Calculated properties

r2SCAN run on MgSe2Zn (space group #166), neutral interstitial magnesium, 28-site supercell, all Δμ = 0 relative to the elemental phases finished: defect formation energy = 0.0 eV
PW91 run on fcc Au, neutral hydrogen at an interstitial site, 27-site supercell, all Δμ = 0 relative to the elemental phases (remark: doubtful: it includes the strain energy of another functional's geometry) finished: defect formation energy = 1.2 eV
LDA run on AlAs2B (space group #160), neutral arsenic vacancy (next to 1 Al and 3 B), 28-site supercell, all Δμ = 0 relative to the elemental phases finished: defect formation energy = 3.8 eV
MACE-MPA-0 (machine-learned potential) run on GeN2OSi (space group #8), neutral antisite germanium on the silicon sublattice, 30-site supercell, all Δμ = 0 relative to the elemental phases finished: defect formation energy = 2.8 eV
PBE run on Co3NiSi8 (space group #65), neutral antisite nickel on the cobalt sublattice (site 2 of 2), 24-site supercell, all Δμ = 0 relative to the elemental phases (remark: doubtful: it includes the strain energy of another functional's geometry) finished: defect formation energy = 0.2 eV
SevenNet-l3i5 (machine-learned potential) run on WSSe, neutral S-on-Se antisite in a sheet, 36-atom cell, from the pure elements finished: defect formation energy = -0.4 eV
r2SCAN run on S2Zr, neutral sulfur vacancy in a sheet, 36-atom simulation cell, Zr-rich chemical potentials (remark: doubtful: it includes the strain energy of another functional's geometry) finished: defect formation energy = 0.7 eV
rSCAN run on Ge3N8Si3 (space group #174), neutral interstitial germanium, 28-site supercell, all Δμ = 0 relative to the elemental phases (remark: doubtful: it includes the strain energy of another functional's geometry) finished: defect formation energy = 5.7 eV
PBEsol run on La5Sb3 (space group #193), neutral hydrogen at an interstitial site, 32-atom simulation cell, La-rich chemical potentials finished: defect formation energy = -1.0 eV
PBEsol run on CuFeMn2O6 (space group #146), neutral oxygen vacancy (3-fold site), 40-site supercell, all Δμ = 0 relative to the elemental phases finished: defect formation energy = 3.6 eV
PBEsol run on Ge5Si7 (space group #8), neutral germanium vacancy (site 2 of 5), 36-atom simulation cell, Ge-rich chemical potentials finished: defect formation energy = 3.4 eV
SevenNet-0 (machine-learned potential) run on Sn2GeSi (space group P3m1), neutral Sn vacancy (site 3 of 4), 32-atom cell, from the pure elements finished: defect formation energy = 1.9 eV
PBE run on GeC7 (space group P-43m), neutral Ge-on-C antisite (next to 3 C and 1 Ge), 64-atom cell, Ge-rich finished: defect formation energy = 5.2 eV
PBEsol run on ScAlN2 (space group P3m1), neutral Al interstitial, 36-atom cell, from the pure elements finished: defect formation energy = 5.2 eV
PET-OMat-S (machine-learned potential) run on C15b Ni5Zr, neutral antisite nickel on the zirconium sublattice, 24-atom simulation cell, Zr-rich chemical potentials finished: defect formation energy = 4.1 eV
PBEsol run on Si6Ge5C (space group Cm), neutral Si vacancy (site 3 of 4), 36-atom cell, from the pure elements finished: defect formation energy = 1.6 eV